Computed values

| crystal | symmetry | functional | calculated electronic band gap [eV] |
|---|---|---|---|
| InAl$_3$N$_2$P$_2$ | P3m1, trigonal | LAK | 0.43 |